Calculated properties

## wurtzite AlN (P63mc, no. 186), nitrogen–aluminum divacancy (VN–VAl), charge -1, spin 1/2, about Cs symmetry, nucleus: Al with 4 N at 1.87 to 1.93 Å, 5.05 Å from the atom with the most spin, mean of 2 alike
r2SCAN on HSE06 geometries results
²⁷Al nuclear quadrupole coupling constant (NQCC): 5.11 MHz
net spin within the atom's Voronoi cell: 0.004 electrons

## (010) YF3, reaction Y* + TMEDA(g) → Y(TMEDA)* (TMEDA = tetramethylethylenediamine) at a top Y atom (originally bonded to 8 F), 1.66 nm² cell
ωB97M-V//r2SCAN+rVV10 results
remark: not checked against measurements
ligand uptake energy (negative = exothermic): -1.42 eV